With PBE+D3(BJ), we obtain for an ultrathin sheet of BiSbSe2I2 (P21/m) (layer count 1) a hole mass (harmonic mean over directions) of 1.150 m_e.
Calculations on Sc3Al2N5 (C2/m) with DFT (PBE) yield a hole mass (harmonic mean over directions) of 0.425 m_e, a shear modulus (Hill average) of 150.9 GPa and a Young's modulus (Hill average) of 364.7 GPa.
With GLLB-SC, we obtain for HfZr3Se8 (P-3m1) a hole mass (harmonic mean over directions) of 0.412 m_e.
With GLLB-SC, we obtain for W3MoS5Te2Se (Pm) a hole mass (harmonic mean over directions) of 1.003 m_e.
With DFT (LDA), we obtain for a sheet of InGaS2 (R3m) (1 layer) a hole mass (harmonic mean over directions) of 3.489 m_e.
With DFT (LDA), we obtain for Cd4ZnHgTe6 (Pm) (remark: doubtful: the gap is so narrow that the bands may be inverted) a hole mass (harmonic mean over directions) of 0.060 m_e.
With DFT (PBE), we obtain for Sc4InN5 (I4/m) a hole mass (harmonic mean over directions) of 0.449 m_e.
Calculations on an ultrathin sheet of Sb2Se3 (Pnma) (layer count 1) with DFT (LDA) yield a hole mass (harmonic mean over directions) of 0.567 m_e.
With AM05, we obtain for Sc2In2AlN5 (Imm2) a hole mass (harmonic mean over directions) of 0.472 m_e.
With DFT (PBE), we obtain for In2AlGaS2Te2 (C2) a hole mass (harmonic mean over directions) of 0.437 m_e and a highest zone-centre vibration of the computed cell of 294.1 cm⁻¹.
With LAK, we obtain for Ga2AlAsSb2 (Imm2) a hole mass (harmonic mean over directions) of 0.138 m_e.
Calculations on In6Se5S (Cm) with r2SCAN+D3(BJ) yield a hole mass (harmonic mean over directions) of 0.239 m_e.